We ran r2SCAN+rVV10 on Heusler ScPd2Ga and found that its E_form is -0.89 eV atom⁻¹.
We ran r2SCAN+rVV10 on TlCuTe in P213 and found that its E_form is -0.15 eV atom⁻¹.